DFT results

With r²SCAN, we obtain for calcium nitride (CaN$_{2}$) (I4/mmm, tetragonal) a theoretical density of 2.92 g cm⁻³, a formation energy ΔE$_{cp}$ relative to the most competing phases of -71 meV/atom, a cohesive energy E$_{c}$ of 4.53 eV per atom and a total density of states (TDOS) at E$_{F}$ of 0.09 per eV per atom.
With r2SCAN+rVV10, we obtain for intermetallic HfPtBi (F$\bar{4}$3m, cubic) a theoretical density of 14.03 g cm⁻³, a formation energy ΔE$_{cp}$ relative to the most competing phases of 303 meV/atom, a cohesive energy E$_{c}$ of 5.62 eV per atom and a total density of states (TDOS) at E$_{F}$ of 0.85 per eV per atom.
With GGA-PBEsol, we obtain for FeSb2 (Pnnm) a theoretical density of 8.59 g cm⁻³, a formation energy ΔE$_{cp}$ relative to the most competing phases of -36 meV/atom and a total density of states (TDOS) at E$_{F}$ of 0.21 per eV per atom. As measured, it has a density of 8.27 g/cm³ (seinajokite, marcasite type).
Calculations on barium cerium oxide (Ba$_{2}$CeO$_{4}$) (P$\bar{6}$2m, hexagonal) with r²SCAN yield a theoretical density of 6.33 g cm⁻³, a formation energy ΔE$_{cp}$ relative to the most competing phases of 18 meV/atom and a cohesive energy E$_{c}$ of 6.00 eV per atom.
With r²SCAN, we obtain for Au$_{3}$Sn$_{2}$Ge$_{3}$As$_{6}$ (I$\bar{4}$3m, cubic) a theoretical density of 7.85 g cm⁻³ and a cohesive energy E$_{c}$ of 3.32 eV per atom.
Calculations on magnesium silver antimonide (Mg$_{5}$Ag$_{2}$Sb$_{4}$) (P$\bar{4}$2m, tetragonal) with r²SCAN yield a theoretical density of 4.71 g cm⁻³, a formation energy ΔE$_{cp}$ relative to the most competing phases of 53 meV/atom and a cohesive energy E$_{c}$ of 2.56 eV per atom.
Calculations on TiTaNb2C2N2 (R-3m) with r²SCAN yield a theoretical density of 8.90 g cm⁻³, a cohesive energy E$_{c}$ of 7.25 eV per atom and a total density of states (TDOS) at E$_{F}$ of 0.464 per eV per atom.
Calculations on silver copper iodide (Ag$_{4}$CuI$_{5}$) (P4/n, tetragonal) with r2SCAN+rVV10 yield a theoretical density of 6.18 g cm⁻³, a formation energy ΔE$_{cp}$ relative to the most competing phases of 19 meV/atom and a cohesive energy E$_{c}$ of 2.64 eV per atom. Measurements on Ag4CuI5 (miersite, F-43m) find a density of 5.64 g/cm³.
Calculations on potassium scandium telluride (KSc$_{3}$Te$_{4}$) (R$\bar{3}$m, rhombohedral) with r²SCAN yield a theoretical density of 4.87 g cm⁻³, a formation energy ΔE$_{cp}$ relative to the most competing phases of -5 meV/atom, a cohesive energy E$_{c}$ of 4.16 eV per atom and a total density of states (TDOS) at E$_{F}$ of 0.37 per eV per atom.
Calculations on intermetallic Co$_{8}$Sn (I4/mmm, tetragonal) with r²SCAN yield a theoretical density of 9.19 g cm⁻³, a formation energy ΔE$_{cp}$ relative to the most competing phases of 96 meV/atom, a cohesive energy E$_{c}$ of 4.47 eV per atom and a total density of states (TDOS) at E$_{F}$ of 0.53 per eV per atom.
With r²SCAN, we obtain for lanthanum aluminum sulfide (LaAlS$_{3}$) (Pnma, orthorhombic) a theoretical density of 4.34 g cm⁻³, a formation energy ΔE$_{cp}$ relative to the most competing phases of 47 meV/atom and a cohesive energy E$_{c}$ of 5.15 eV per atom.
Calculations on SiBCP (P3m1, trigonal) with r²SCAN yield a theoretical density of 3.02 g cm⁻³, a formation energy ΔE$_{cp}$ relative to the most competing phases of 136 meV/atom and a cohesive energy E$_{c}$ of 5.72 eV per atom.
Calculations on magnesium nickel oxide (Mg$_{31}$NiO$_{32}$) (R$\bar{3}$m, rhombohedral) with r2SCAN+U yield a theoretical density of 3.70 g cm⁻³ and a formation energy ΔE$_{cp}$ relative to the most competing phases of 2 meV/atom.
With r²SCAN, we obtain for luzonite-type InGa$_{3}$N$_{4}$ a theoretical density of 6.39 g cm⁻³, a formation energy ΔE$_{cp}$ relative to the most competing phases of 55 meV/atom and a cohesive energy E$_{c}$ of 4.22 eV per atom.
Calculations on TiTa$_{5}$C$_{3}$N (P1, triclinic) with r²SCAN yield a theoretical density of 13.32 g cm⁻³, a formation energy ΔE$_{cp}$ relative to the most competing phases of 134 meV/atom, a cohesive energy E$_{c}$ of 7.99 eV per atom and a total density of states (TDOS) at E$_{F}$ of 0.47 per eV per atom.
Calculations on (NF$_{3}$)(CF$_{4}$) (Cm, monoclinic) with r²SCAN yield a theoretical density of 1.99 g cm⁻³, a formation energy ΔE$_{cp}$ relative to the most competing phases of 3 meV/atom and a cohesive energy E$_{c}$ of 3.37 eV per atom.